formula	symmetry	theory	remark	total energy with respect to the C2/m structure [meV atom⁻¹]
alumina (Al₂O₃)	R3m	r²SCAN	doubtful: it includes the strain energy of another functional's geometry	86.25
FeNi	R3̄m	GGA-PBEsol	doubtful: it includes the strain energy of another functional's geometry	9.73